Ge6C in C2/m, Sb_Ge center (site 5 of 6), 1/24 substitution by HSE06 (remark: doubtful: it includes the strain energy of another functional's geometry) => energy of substitution 0.91 eV
ScRhAu2 in I-4m2, Cu_Au center (site 2 of 2), 1/16 substitution by PET-MAD-S 1.6 (machine-learned potential) => energy of substitution 0.47 eV